Simulation summary

rev-vdW-DF2 run on cyclo[C(CHCH3)CHCHCHCHCH] adsorbed on Ru(0001) precovered with 2.0 CN per nm², slab cell with a surface area of 1.02 nm² finished: smallest bond length between C of the adsorbate and Ru of the surface = 2.16 angstrom, d_max(C-C) within the adsorbate = 1.51 angstrom